## rhombohedral ZnInGaO4 (indium gallium zinc oxide) (No. 160), Sn substitutional on In, ordered model, charge +1
PBEsol results
distance from Sn to O (the 6 nearest O): 2.11 Å
stretching force constant between Sn and O (the 6 nearest O): 5.8 eV/Å²

## cleavage of one Al–F bond in adsorbed Al(N(CH3)2)F2 to give adsorbed Al(N(CH3)2)F and F on Al-terminated RuAl(100)
r²SCAN+rVV10//rev-vdW-DF2 results
remark: the same calculation in rev-vdW-DF2 missed its lab check
activation barrier from the adsorbed reactant: 1.34 eV
energy of the transition state relative to the gas-phase reactant: -1.90 eV

## SiO2(101) surface (α-cristobalite) bearing 4.9 OH/nm² as single silanols, reaction O-TaCl4* + NH3 → O-TaCl3(NH2)* + HCl (co-reactant's ligand exchange; following O-H* + TaCl5 → O-TaCl4* + HCl; the grafted Ta is bonded to one O and one OH of the surface), 1.63 nm² cell
r²SCAN+rVV10 results
remark: not checked against measurements
adsorption energy before reaction (negative if bound): -1.49 eV
reaction energy (from the separated reactants to the separated products): 0.49 eV
reaction energy (from the separated reactants to the separated products, at the best site found): 0.37 eV
reaction energy (from the separated reactants to the adsorbed products, before desorption): 0.04 eV
desorption energy of the gaseous product: 0.44 eV

## hydrogenated amorphous silicon carbide (SiC:H) with 42% H (modelled as Si40C44H60), reaction Si-C + H2O → Si-OH + H-C of one molecule with one Si-C bond, at one 1.9 Å bond picked as typical, with the attacked Si bonded to 4 C, and the leaving C to 2 H and 2 Si at angles of 106°, 108° and 109° to the bond
PBE0-D3(BJ) on r²SCAN+rVV10 geometries results
remark: barely checked against measurements; the glass is a bond-switching model; probably about 0.2 eV too low, to judge by coupled cluster on molecules
transition-state energy (relative to the free gas and the empty glass): 2.92 eV
activation barrier (from the molecule's lowest state beside the bond): 3.13 eV

## gas-phase dissociative ionization e⁻ + SiCpMe2 → SiCpMe + CH3⁺ + 2 e⁻
CCSD(T)//ωB97X-D3(BJ) results
remark: not checked against measurements
thermochemical threshold energy at 0 K: 11.95 eV

## SiHBr3–TiSi2(131) adsorption system (Strukturbericht C54 substrate, Si/Ti termination, Miller indices in the a < b < c setting)
detailed balance with unit sticking on r²SCAN+rVV10//rev-vdW-DF2 results
remark: the same calculation in rev-vdW-DF2 missed its lab check on binding energies; some starts fell apart, so it may be short-lived
log10 of the desorption rate constant in s⁻¹ (200 °C): 4.1
log10 of the desorption rate constant in s⁻¹ (300 °C): 6.2
log10 of the desorption rate constant in s⁻¹ (400 °C): 7.6

## bare α-Al2O3(0001), ordered monolayer of the amine C4H11N (R-NH2 → RNH2*, R = butyl), 5.11 molecules per nm², 1 per cell
rev-vdW-DF2 results
remark: this kind of calculation missed its lab check
monolayer thickness (from the uncoated surface's top atom to the molecules', not counting H): 6.3 Å

## amorphous oxide of In and Ga in the atomic ratio 3:1, O atom (bonded to 3 In and 1 Ga; 3.78 Å from the defect) at an O vacancy holding two H (charge +2; as one H on metal and a hydroxyl; the missing O was bonded to 3 In; nearest metals In at 1.8 Å, In at 2.2 Å, In at 2.3 Å, In at 3.7 Å and In at 3.7 Å)
r²SCAN results
remark: not checked against measurements; a learned potential made the glass; without the cell's charged background, about 0.2 eV higher per unit of positive charge; with the core hole its sign may differ
initial-state O 1s binding-energy shift (relative to its element's mean in the defect-free film): 0.17 eV
initial-state O 1s binding-energy shift (relative to the same atom without the defect): 0.03 eV

## B-doped wurtzite AlN with B on 4.17% of cation sites, (0001) film at +1% biaxial strain, one quasi-random Al46B2N48 cell, uniform polarization reversal through the layered hexagonal structure
PBEsol results
remark: the same calculation in r2SCAN+rVV10 missed its lab check; real films switch at far lower fields
intrinsic coercive field from the path's steepest slope (forward): 31.2 MV/cm
intrinsic coercive field from the path's steepest slope (backward): 31.2 MV/cm

## non-crystalline Ga2O3, Ga atom (bonded to 6 O; to 5 O without the defect; 3.75 Å from the defect) at an O vacancy holding one H (charge -1; as H on metal; the missing O was bonded to 3 Ga; nearest metals Ga at 1.7 Å, Ga at 1.9 Å, Ga at 2.2 Å, Ga at 2.7 Å and Ga at 3.2 Å)
LAK on r²SCAN geometries results
remark: such values missed their lab check; a learned potential made the glass; metals trap two of the electrons, and in HSE06 such forms are almost never as stable as charge +1
quadrupole coupling C_Q of ⁷¹Ga: 22.8 MHz

## wurtzite AlN (P63mc), Ge on Al's site next to Si on Al's site, in its lowest form at each charge
HSE06 results
remark: not checked against measurements
lowest principal value of the elastic dipole (positive if it expands the crystal) (charge 0): 0.6 eV
middle principal value of the elastic dipole (positive if it expands the crystal) (charge 0): 1.3 eV
highest principal value of the elastic dipole (positive if it expands the crystal) (charge 0): 15.8 eV

## monoclinic hafnia (No. 14), Sn substitutional on Hf, net spin 1 μB at charge -1 and 0 μB at charge -2
r²SCAN results
remark: one charge is never the lowest (negative U); such barriers missed their lab check, and real ones can be far lower
classical capture barrier from the configuration-coordinate curves (electron capture at charge -1): 0.00 eV
Marcus capture barrier (electron capture at charge -1): 0.00 eV

## dissociative electron ionisation of an isolated CrO2F molecule giving neutral CrOF, O⁺ and 2 outgoing electrons
B2GP-PLYP-D3(BJ)//ωB97X-D3(BJ) results
remark: not checked against measurements; the double hybrid and the other functionals disagree; spin-contaminated
thermochemical threshold energy at 0 K: 17.30 eV

## interstitial hydrogen near the Si4O5N2/Si(001) heterointerface, 1.3 Å into the Si from interface 1, bonded to 1 Si at charge +1, bonded to 1 Si at charge -1
HSE06 results
remark: one site in one model; shallow levels aren't counted; includes a wider rearrangement of the stack; its depth differs with its charge
stable charge with the Fermi level at the VBM of Si: 1 e
stable charge with the Fermi level at the CBM of Si: -1 e

## interstitial S inside the layer in free-standing monolayer WS2 (2H) under 2% biaxial tension
rev-vdW-DF2 results
remark: the same atoms are lower as another defect; an unsure charge correction; such values missed their lab check
transition level above valence band (0/-2): 1.96 eV
transition level below conduction band (0/-2): -0.51 eV
transition level relative to the vacuum level (0/-2): -3.91 eV

## monoclinic HfZrO4 (HZO) (No. 7), N in an interstitial position, polar orthorhombic phase, Hf and Zr in alternate (001) planes, charge -1, at a 3-fold site of O, C1 symmetry, local vibrational mode: the only one, mainly a stretch of O-N
HSE06 at r²SCAN's lattice results
remark: its lab check passed, but had no case like this
harmonic wavenumber: 982 cm-1

## HF-adsorbed MgO(100) (surface density 2.8 HF nm⁻², no preadsorbed species), 1.41 nm² cell
rev-vdW-DF2//r²SCAN+rVV10 results
remark: a rebuilt layer, which a real surface needn't reach
shift of the vacuum level from the unmodified surface (against the potential deep in the slab): 0.61 eV

## Si–Si bond cleavage by water in the Si cluster model Si(SiH3)F2-SiH3 in the aqueous phase, 3 further explicit waters, in pure water, associative path
PBE0-D3(BJ)/SMD//B3LYP-D4 results
remark: this method missed its lab check
Gibbs energy barrier at 25 °C (largest rise from the reactants or any minimum reached first): 77.0 kJ/mol
log10 of the Eyring rate per bond in s⁻¹ (25 °C, in pure water): -0.7

## a 5-atom Ni cluster on Ti(0001), lowest form found, unreacted with the surface
r²SCAN+rVV10 results
remark: this method missed its lab check; the slab's magnetism may be an artefact
binding energy per atom against isolated adatoms (positive if bound): 0.34 eV
energy to detach one atom as an isolated adatom: 0.45 eV
energy per atom relative to the bulk metal: 0.02 eV
binding energy per atom against free atoms (positive if bound): 4.83 eV
energy to split into adsorbed clusters of 3 and 2 atoms: 0.53 eV

## Au_ad on free-standing ML GaSe
r²SCAN+rVV10 results
remark: not checked against measurements
formation energy when neutral (from fcc Au): 2.89 eV

## the reaction Ta(NH)I* → TaI* + NH* on N-terminated ε-TaN(10-11)
r²SCAN+rVV10//rev-vdW-DF2 results
remark: this method puts whole depositions too far uphill
reaction energy (each species adsorbed separately): 0.39 eV

## activated complex through which HCl oxidatively adds to Co(CH2CHCH2)(CO)2 in the gas phase to yield CoH(CH2CHCH2)Cl(CO)2, singlet path
ωB97X-D3(BJ) results
magnitude of the imaginary frequency: 529 cm-1
total Hirshfeld charge on the first reactant's atoms: 0.10 e

## amorphous indium gallium zinc oxide with an atomic ratio of In:Ga:Zn = 2:1:1, O atom (bonded to 2 In, 1 Ga and 1 Zn; 3.81 Å from the defect) at interstitial H (charge -1; as H on metal; nearest metals In at 1.8 Å, Ga at 2.6 Å, Zn at 2.7 Å, Zn at 2.7 Å and In at 2.7 Å)
HSE06 on r²SCAN geometries results
remark: such values missed their lab check; a learned potential made the glass; usually not the lowest form at this charge; includes a lasting rearrangement of the glass
quadrupole coupling C_Q of ¹⁷O: 3.19 MHz

## water attack on cluster-modeled Ga2O3 (Ga(OH)2(H2O)-OGa(OH)2(H2O)) with Ga-O bond rupture in aqueous solution, 3 further explicit waters, in pure water, hydrolysis
ωB97M-V/SMD//B3LYP-D4 results
remark: this method missed its lab check; the change with temperature is unreliable; the metal has fewer neighbors than in many solids, so may react far more easily than its film; the metal may hold too few waters; ωB97M-V's barriers on metals are below measured ones; forms with a further bridge, which can be much lower, were left out
Gibbs energy barrier at 80 °C (largest rise from the reactants or any minimum reached first): 38.2 kJ/mol
log10 of the Eyring rate per bond in s⁻¹ (80 °C, in pure water): 7.2
Gibbs energy barrier at 160 °C (largest rise from the reactants or any minimum reached first): 55.5 kJ/mol
log10 of the Eyring rate per bond in s⁻¹ (160 °C, in pure water): 6.3

## hexagonal boron nitride, F in an interstitial position, with the pure elements as reservoirs
rev-vdW-DF2 with HSE06 band edges results
remark: a lower state may be missing; not checked against measurements
formation energy with Fermi level in mid gap: -1.62 eV
most stable charge with Fermi level in mid gap: -1 e

## reaction TaHCp2* → TaCp2* + H* on Si-terminated TaSi2(10-12)
rev-vdW-DF2 results
remark: the barrier may be too low, as DFT didn't follow the whole path; the barrier may be far too high, as the path may not begin at the reactant's lowest pose
Ta-H distance in the transition state (breaking bond): 2.82 Å
magnitude of the transition state's imaginary frequency (rigid slab): 438 cm-1
net Bader charge on the adsorbate in the transition state: -1.24 e
zero-point correction to the forward barrier: -0.13 eV

## orthorhombic TiSi (titanium monosilicide) (No. 62), diffusion of interstitial B, in the fastest direction, along [010], under 1 bar each of B2H6 and H2, as if the solution stayed dilute and no compound formed
r²SCAN + harmonic transition-state theory results
remark: not checked against measurements; beyond the dilute limit, so only a formal value
log10 of the permeability in atoms/(m s) (800 °C): 12.9

## gas-phase reaction SiI3N(C(CH3)(NCH3))(CH3) → SiI2N(C(CH3)(NCH3))(CH3) + I
ωB97M(2)//PBE0-D3(BJ) results
reaction enthalpy at 298 K: 277.8 kJ/mol

## surface reaction AlHCl_ads → AlCl_ads + H_ads on single-crystal Ir(111)
r²SCAN+rVV10//rev-vdW-DF2 results
remark: this method puts whole depositions too far uphill; a bond is so stretched that an adsorbate may be little more than its pieces
reaction energy (each species adsorbed separately): 0.12 eV

## one Pt atom on free-standing pristine graphene, where it lands
r²SCAN+rVV10 results
remark: this method missed its lab check
distance from the sheet's mid-plane: 2.08 Å

## CH2CHCH2(ads) on CoSi2(110), mixed Co–Si termination, 1.21 nm² cell
rev-vdW-DF2 results
remark: not checked against measurements
mean formation energy per adsorbate (7.4 per nm², against CH4(g) and H2(g)): 3.15 eV

## solid Al(C9H15N2)(Me)2 (C9H15N2 has SMILES CC(C)(C)NCc1ccc[n-]1), molecular crystal, space group P21/c, 4 formula units per primitive cell
r²SCAN+rVV10//rev-vdW-DF2 results
remark: the same calculation in rev-vdW-DF2 missed its lab check on differences between like compounds
static sublimation energy (no vibrations): 120.8 kJ/mol
sublimation enthalpy at 298 K (estimated as the static energy minus 2RT): 115.8 kJ/mol